With RPBE on r2SCAN geometries, we obtain for one impact of a neutral 15 eV Ar atom on bare Si0.5Ge0.5(100)-p(2×2) with asymmetric dimers (normal incidence, impact line 0.80 Å from a top Ge atom and 1.81 Å from another Ge atom 1.5 Å below the top, slab at 0 K) (remark: not checked against measurements; one trajectory, not a mean) a residual energy change ΔE (relaxed slab and departed species at rest minus unperturbed slab and free projectile) of 0.46 eV.
Calculations on one impact of a neutral 50 eV Ar atom on clean Ge(100)-p(2×2) with buckled dimers (along the normal, straight-in line passing 0.78 Å from Ge (z = −3.0 Å) and 1.28 Å from Ge (z = −4.4 Å), z from the top, slab at 0 K) with PBEsol on r2SCAN geometries (remark: not checked against measurements; not converged with the k-mesh; one trajectory, not a mean) yield a residual energy change ΔE (relaxed slab and departed species at rest minus unperturbed slab and free projectile) of 10.48 eV.
Calculations on one impact of a neutral 5 eV O atom on clean Cu(111) surface (normal incidence, impact line 0.71 Å from one top Cu atom and 1.90 Å from another top Cu atom, slab at 0 K) with PBEsol on r2SCAN geometries (remark: not checked against measurements; one trajectory, not a mean) yield a ΔE_lasting = E(relaxed slab with O) + E(whatever left it, at rest) − E(untouched slab) − E(free O) of -4.88 eV.
With DFT (r2SCAN), we obtain for one impact of a neutral 50 eV Ar atom on α-quartz SiO2(0001) with 9.7 geminal silanols per nm², after 6.3 exchanges per nm² of OH for Cl (incident along the normal, on a line that passes 1.52 Å from Cl 0.7 Å above the top and 1.33 Å from O 2.2 Å below the top, slab at 0 K) (remark: not checked against measurements; one trajectory, not a mean) a ΔE_lasting = E(relaxed slab with Ar) + E(whatever left it, at rest) − E(untouched slab) − E(free Ar) of 3.70 eV.